Calculated properties

When LiH4N3C3O4 [P-1] is calculated with r2SCAN+D3(BJ) (remark: doubtful: it includes the strain energy of another functional's geometry), the ΔHf is -0.9 eV per atom.
We ran r2SCAN+rVV10 on FePTe3 [R-3, no. 148] and found that its computed Eg is 0.0 eV.